## Sn₂Ti₂SSe₇ (space group #8), free-standing 2D crystal, 1 layer
HSE06+D3(BJ) results
remark: doubtful: it includes the strain energy of another functional's geometry
E_f: -0.67 eV/atom